Simulation summary

| Compound | Space group | Method | ΔE_mix vs. R3m Ga2AsSb and R3m Al2AsSb [meV atom⁻¹] |
|---|---|---|---|
| Al5Ga3As4Sb4 | Pm | AM05 | 11.22 |